Computed values

Ti5Sn (P-62m)
functional: r2SCAN
magnetization: 0.047 T
spin polarization at the Fermi level: -17 %

Cr2CoB2 (Cmmm)
functional: r2SCAN
magnetization: 1.15 T
spin polarization at the Fermi level: 16 %

GdCo3O6 (C2/m)
functional: r2SCAN+U
magnetization: 0.74 T

Eu2NH (R-3m)
functional: r2SCAN
magnetization: 2.36 T
spin polarization at the Fermi level: 100 %

Ca3CoAl4O10 (Pca21)
functional: r2SCAN+U
magnetization: 0.15 T

K6HfF12 (R-3)
functional: r2SCAN
magnetization: 0.064 T
spin polarization at the Fermi level: -100 %

Y2ScIn (P4/mmm)
functional: r2SCAN
magnetization: 0.19 T
spin polarization at the Fermi level: 68 %

Fe2Co2NiIrGa2 (P-4m2)
functional: r2SCAN
magnetization: 1.25 T
spin polarization at the Fermi level: -11 %

Sc7Cu2Te2 (Imm2)
functional: r2SCAN
magnetization: 0.093 T
spin polarization at the Fermi level: 19 %

La3NiAg (C2/m)
functional: r2SCAN
magnetization: 0.069 T
spin polarization at the Fermi level: -9 %

TaSBr (F-43m)
functional: r2SCAN
magnetization: 0.086 T

K2BaPu3O12 (P-1)
functional: r2SCAN+U
magnetization: 0.074 T

C13H9CoNO5 (C2/c)
functional: r2SCAN+rVV10
magnetization: 0.11 T

NaNpO2(OH)2 (P212121)
functional: r2SCAN
magnetization: 0.26 T

CrVSe4 (P-6m2)
functional: r2SCAN+rVV10
magnetization: 0.095 T

CrRuPt2 (P4/mmm)
functional: r2SCAN
magnetization: 0.34 T
spin polarization at the Fermi level: 47 %

Fr5Sb2Br12 (C2/m)
functional: r2SCAN+rVV10
magnetization: 0.012 T
spin polarization at the Fermi level: -38 %

VCo10B3 (Fm-3m)
functional: r2SCAN
magnetization: 0.91 T
spin polarization at the Fermi level: -29 %

V5MoRu4 (P4/mmm)
functional: r2SCAN
magnetization: 0.20 T
spin polarization at the Fermi level: 66 %

FeCo5Ga4 (P4/mmm)
functional: r2SCAN
magnetization: 0.51 T
spin polarization at the Fermi level: 5 %

K2CoBr2F2 (C2/m)
functional: r2SCAN+U
magnetization: 0.22 T

ZnMn3O(PO4)3 (P21/m)
functional: r2SCAN+U
magnetization: 0.19 T

C4H12N2NiO6S2 (P21/c)
functional: r2SCAN+rVV10
magnetization: 0.10 T

Fe2Co5Ir (I4/mmm)
functional: r2SCAN
magnetization: 2.02 T
spin polarization at the Fermi level: -61 %